Calculated properties

Cr at the (11-23)[1-100] symmetric tilt grain boundary of hcp Ru, areal solute density 1/0.83 nm⁻²
functional: DFT (r2SCAN)
remark: this method missed its lab check
minimum segregation energy over all sites, relative to a substitutional site in bulk Ru (negative if bound): -0.35 eV